{"formula": "Hf3Zr3N2", "sg": "R-3", "case": "2 + 2 superlattice", "xc": "DFT (PBEsol)", "enthalpy of formation [eV atom⁻¹]": -1.05}
{"formula": "SrCdSb2", "sg": "P4/nmm", "xc": "PBEsol+D3(BJ)", "enthalpy of formation [eV atom⁻¹]": -0.62}
{"formula": "Pt3Mg2In", "sg": "P4/mmm", "xc": "DFT (PBEsol)", "enthalpy of formation [eV atom⁻¹]": -0.68}
{"formula": "SnSiO4", "sg": "Cmmm", "xc": "hybrid DFT (HSE06)", "enthalpy of formation [eV atom⁻¹]": -2.12}
{"formula": "K2BiSbS2Te2", "sg": "Pm", "case": "1/1 superlattice", "xc": "hybrid DFT (HSE06)", "remark": "doubtful: it includes the strain energy of another functional's geometry", "enthalpy of formation [eV atom⁻¹]": -0.66}
{"formula": "BaPt2Cu2Au", "sg": "Cccm", "xc": "AM05", "remark": "doubtful: it includes the strain energy of another functional's geometry", "enthalpy of formation [eV atom⁻¹]": -0.27}
{"formula": "LaCuAuGe2", "sg": "I-4m2", "xc": "DFT (r2SCAN)", "enthalpy of formation [eV atom⁻¹]": -0.62}
{"formula": "BeHgSi2As4", "sg": "I-4", "xc": "DFT (r2SCAN)", "enthalpy of formation [eV atom⁻¹]": -0.13}
{"formula": "Y2CSe", "sg": "R3m", "xc": "optB88-vdW", "remark": "doubtful: it includes the strain energy of another functional's geometry", "enthalpy of formation [eV atom⁻¹]": -1.35}
{"formula": "LiAu2", "sg": "Fd-3m", "xc": "rSCAN", "remark": "doubtful: it includes the strain energy of another functional's geometry", "enthalpy of formation [eV atom⁻¹]": -0.33}
{"formula": "ZnSnO3", "case": "sheet", "xc": "BEEF-vdW", "enthalpy of formation [eV atom⁻¹]": -1.41}
{"formula": "ordered Hf0.25Zr0.25Ti0.5Ge2", "sg": "Pmm2", "case": "1/1 superlattice", "xc": "DFT (r2SCAN)", "enthalpy of formation [eV atom⁻¹]": -0.48}
{"formula": "YLu", "sg": "P-3m1", "case": "2/2 superlattice", "xc": "optB88-vdW", "remark": "doubtful: it includes the strain energy of another functional's geometry", "enthalpy of formation [eV atom⁻¹]": 0.01}
{"formula": "YCoFeSiGe", "sg": "P-4m2", "case": "1/1 superlattice", "xc": "LAK", "enthalpy of formation [eV atom⁻¹]": -0.33}
{"formula": "Y3Ru2Zn", "sg": "P4/mmm", "xc": "PET-OMAD-S (machine-learned potential)", "enthalpy of formation [eV atom⁻¹]": -0.34}
{"formula": "ZrTa3Al2", "sg": "Fmm2", "xc": "LAK", "remark": "doubtful: it includes the strain energy of another functional's geometry", "enthalpy of formation [eV atom⁻¹]": -0.27}
{"formula": "V4Cr", "sg": "R-3m", "xc": "RPA@r2SCAN", "enthalpy of formation [eV atom⁻¹]": -0.03}
{"formula": "Pt2B", "sg": "Pnnm", "xc": "hybrid DFT (HSE06)", "enthalpy of formation [eV atom⁻¹]": -0.37}
{"formula": "ordered GaAs0.25P0.25Sb0.5", "sg": "R-3m", "case": "2/2 superlattice", "xc": "DFT (r2SCAN)", "remark": "doubtful: it includes the strain energy of another functional's geometry", "enthalpy of formation [eV atom⁻¹]": 0.02}
{"formula": "MgAgHf2Zr2Pd2", "sg": "P4mm", "case": "3/3 superlattice", "xc": "MS-PBEl", "remark": "doubtful: it includes the strain energy of another functional's geometry", "enthalpy of formation [eV atom⁻¹]": -0.43}
{"formula": "Sc3TiPt2", "sg": "P4/mmm", "xc": "AM05", "remark": "doubtful: it includes the strain energy of another functional's geometry", "enthalpy of formation [eV atom⁻¹]": -0.74}
{"formula": "ordered Os4Al0.5Ga0.5", "sg": "P4/m", "case": "1/1 superlattice", "xc": "DFT (r2SCAN)", "enthalpy of formation [eV atom⁻¹]": 0.14}
{"formula": "ZnSnGePAs", "sg": "P1", "xc": "DFT (r2SCAN)", "enthalpy of formation [eV atom⁻¹]": -0.07}
{"formula": "Hf3Nb3Sn2", "sg": "R-3", "case": "2 + 2 superlattice", "xc": "DFT (r2SCAN)", "enthalpy of formation [eV atom⁻¹]": -0.24}
{"formula": "ZnAsP", "sg": "R3m", "xc": "hybrid DFT (HSE06)", "remark": "doubtful: it includes the strain energy of another functional's geometry", "enthalpy of formation [eV atom⁻¹]": 0.22}
{"formula": "Fe6RuIr", "sg": "P-6m2", "case": "1/1 superlattice", "xc": "DFT (PBEsol)", "enthalpy of formation [eV atom⁻¹]": -0.04}
{"formula": "U2SOTe2", "sg": "P-4m2", "case": "1/1 superlattice", "xc": "DFT (r2SCAN)", "enthalpy of formation [eV atom⁻¹]": -1.74}
{"formula": "IrSnS", "sg": "P21/c", "xc": "DFT (r2SCAN)", "enthalpy of formation [eV atom⁻¹]": -0.53}
{"formula": "BeCu2SiSe4", "sg": "Amm2", "xc": "DFT (PBEsol)", "enthalpy of formation [eV atom⁻¹]": -0.35}
{"formula": "Sc4CoZnAlGa", "sg": "R3m", "case": "1/1 superlattice", "xc": "SevenNet-0 (machine-learned potential)", "enthalpy of formation [eV atom⁻¹]": -0.48}
{"formula": "HfCrCu6", "sg": "P4/mmm", "case": "1/1 superlattice", "xc": "DFT (r2SCAN)", "enthalpy of formation [eV atom⁻¹]": 0.12}
{"formula": "NiPdB", "sg": "P4/nbm", "case": "2/2 superlattice", "xc": "MACE-MPA-0 (machine-learned potential)", "enthalpy of formation [eV atom⁻¹]": -0.15}